First-principles data

r2SCAN+rVV10 predicts that HF-treated amorphous HfO2 (bare before treatment, 10.0 HF/nm² adsorbed) (simulation cell with a 1.20 nm² cross-section parallel to the surface) (remark: a rebuilt layer, which a real surface needn't reach; from a provisional projection; one patch of a glass that a learned potential made) has a mean H-O ICOHP for added hydrogen bonded to 1 O of -9.11 eV and a mean BO(H–O) by ICOBI, added H bonded to 1 O of 0.73.